{"formula": "Pca2_1 ZrO2 (001) slab in vacuum (6 cation layers)", "case": "c as the polar axis, each termination takes up 1 HF per cell of area 27 Å², terminations named for their as-cleaved polarity", "xc": "r2SCAN on r2SCAN+rVV10 geometries", "remark": "not checked against measurements; the film left that phase as it relaxed, and what it became depends on the search; rough, as the bare film leaves this phase", "[E(slab + n HF) − E(bare slab) − n E(HF)]/n [eV]": -2.339}
{"formula": "Pca2_1 HfO2 (011) slab in vacuum (8 cation layers)", "case": "polar axis along c, under -3% biaxial strain, 1 OH⁻ adsorbed on the positive surface and 1 H⁺ on the negative surface per 35 Å² cell", "xc": "LDA on r2SCAN+rVV10 geometries", "remark": "not checked against measurements; the bare film is only metastable; it may have no barrier to the lower form; only metastable", "H2O adsorption energy per pair of charges placed on the faces, relative to the clean slab (negative if exothermic) [eV]": -4.972}
{"formula": "Pca2_1 Hf0.5Zr0.5O2 (011) slab in vacuum (8 cation layers)", "case": "c is the polar axis, cation planes alternate between Hf and Zr, per 1×2 cell of 75 Å²: 3 × F⁻ addition on the positive surface, 3 × O-to-F exchange on the negative surface", "xc": "r2SCAN on r2SCAN+rVV10 geometries", "remark": "not checked against measurements; includes the effect of the field from its faces' net charge; the bare film is only metastable; it may have no barrier to the lower form; only metastable", "energy change relative to the clean slab per surface charge pair added, with HF uptake and H2O release (negative if favourable) [eV]": -3.322}